Computed values

According to r2SCAN+rVV10, the RuO4/monoclinic HfO2(001) adsorption system, bare surface (coverage 0.95 × 10¹⁴ cm⁻², molecular state) (remark: the surface is metastable, as it has a lower form; a bond of the surface opens) has a shortest O_ads–Hf_surf bond distance of 2.14 angstrom, a shortest Ru_ads–O_surf bond distance of 1.92 angstrom, a shortest bond from adsorbed O to substrate O of 1.43 angstrom and a largest Δd(Ru-O) on adsorption of 0.262 angstrom.